Computed values

We ran r²SCAN on Ga2Rh2Y (P4/nmm, #129) and found that its unscreened plasma energy of the conduction electrons is 4.31 eV, its smallest eigenvalue of the unscreened plasma frequency tensor is 3.45 eV, its lowest-energy plasmon is 13.72 eV, its plasmonic quality factor −ε1/ε2 at 633 nm is 0.21, its opaque-surface solar absorptance α_sol is 38 % and its daylight transmittance of a 10 nm film is 27 %.
We ran r²SCAN on LaPt4Zn (Cmmm) and found that its Fermi-level density of states g(EF) in the presence of SOC is 0.46 per eV per atom and its cohesive energy with SOC is 5.20 eV per atom.
We ran r2SCAN+rVV10 on BiCs2Br5 (Pnma, #62) and found that its electron band mass is 2.00 m0.
We ran r²SCAN on Sn2Pt4YGd (P-6m2, #187) and found that its average Bader volume of Gd is 16.3 Å^3, its average Bader volume of Y is 14.4 Å^3, its average Bader volume of Pt is 23.3 Å^3 and its average Bader volume of Sn is 19.3 Å^3.
We ran r2SCAN+rVV10 on C28H40O2 (P-1) and found that its stiffness coefficient c45 is 1.8 GPa, its stiffness coefficient c46 is -1.6 GPa and its stiffness coefficient c56 is -1.5 GPa.
When AlGa2Zr2 (Fdd2, #43) is calculated with r²SCAN, the avg. Bader charge (Zr) is 1.24 e, the avg. Bader charge (Ga) is -1.45 e and the avg. Bader charge (Al) is 0.42 e.
In the lab, Ni3B (Pnma) shows a formation enthalpy of -88.9 kJ/mol, or -0.23 eV/atom (orthorhombic, 298 K). When Ni3B (Pnma) is calculated with r²SCAN, the formation enthalpy is -0.24 eV per atom.
We ran r²SCAN on BaMnS3 (Pnma) and found that its electron band mass is 1.80 m0.
When SnHfPt2 (Cmcm, #63) is calculated with r²SCAN, the volume-specific absorption cross-section σ_abs/V of a small sphere in H₂O (400–700 nm) is 13 μm²/μm³ and the volume-specific absorption cross-section σ_abs/V of a small sphere in H₂O (700–1350 nm) is 5.3 μm²/μm³.
When Zn9Co2Sc3 (Immm, #71) is calculated with r²SCAN, the minimum Zn–Zn interatomic distance is 2.45 Å, the NN Co–Zn separation is 2.48 Å, the NN Sc–Co separation is 2.69 Å and the NN Sc–Zn separation is 2.86 Å.
We ran r²SCAN on RuCeAsO (P4/nmm, #129) and found that its plasma frequency is 1.83 eV, its rms electron group velocity at EF is 1.78 ×10⁵ m/s, its bulk resistivity × electron mean free path is 41.1 ×10⁻¹⁶ Ω m², its smallest intraband plasma frequency is 0.56 eV, its largest principal plasma frequency is 2.20 eV and its ρ × λ (best axis) is 30.5 ×10⁻¹⁶ Ω m².
We ran r²SCAN on VCrPt3 (C2/c) and found that its calculated Eg is 0.00 eV.